DFT results

[r2SCAN+SOC] LuScIn2 (space group P4/mmm): average volume per atom = 23.4 Å³/atom
[DFT (LDA)] tetragonal NaAlSe2 (space group I-42d, tetragonal) (remark: doubtful: it includes the strain energy of another functional's geometry): E_f = -1.01 eV/atom
[r2SCAN+D3(BJ)] rhombohedral Bi4Se2S (space group R-3m, rhombohedral), pressurized to 1.5 GPa (remark: without LO-TO splitting): highest phonon wavenumber at q = 0 (without LO–TO splitting) = 221 1/cm
[PET-OMat-S+D3(BJ) (machine-learned potential)] orthorhombic BaMg2SeS2 (space group Immm, orthorhombic): average volume per atom = 23.7 Å³/atom
[DFT-PBEsol] tetragonal Zr2AgAl (space group P4/mmm, tetragonal): E_f = -0.31 eV/atom
[DFT-PBEsol] cubic Ca2PdPt (space group Fm-3m, cubic): resistivity ρ at 300 K = 9.4 μΩ-cm
[DFT (LDA)] rhombohedral Ga3Al2As4Sb (space group R3m, rhombohedral): calculated energy band gap = 0.00 eV
[r2SCAN+D3(BJ)-ATM+SOC] BaPdO3 (space group P63mc), -1.2% uniaxial strain along [11-20]: strain energy E_s = 0.777 meV per atom, σ (uniaxial, tension positive) = -1.410 GPa